Hf5NbN6 [R32] / r2SCAN+rVV10 / D(E) averaged from about 0.4 eV below to about 0.4 eV above E_F: 0.271 states/eV per atom